Calculated properties

Q: What does r2SCANh give for Ti22Ta2O49 [Pmm2]?
A: The density is 4.44 g cm⁻³ and the energy relative to competing phases is 39 meV atom⁻¹.